{"formula": "triclinic CsTlCaSi4O10", "sg": "P-1", "xc": "HSE06 hybrid DFT", "calculated energy band gap [eV]": 5.25}
{"formula": "LiMg7(IO4)(SO4)7", "sg": "P1", "xc": "r²SCAN0", "E_f [eV atom⁻¹]": -1.95}
{"formula": "Hf4GaC2", "sg": "Cmcm", "xc": "r2SCAN meta-GGA", "bulk modulus [GPa]": 175}
{"formula": "orthorhombic Rb2Mo3O10", "sg": "Pnma", "xc": "r²SCAN+U+rVV10", "theoretical density [g/cc]": 4.50, "energy relative to competing phases [meV per atom]": 1}